Calculated properties

Cs2LaLuS4 (P-3m1), neutral La vacancy, 32-atom cell, from the pure elements by HSE06 (remark: doubtful: it includes the strain energy of another functional's geometry) -> ΔEf 10.88 eV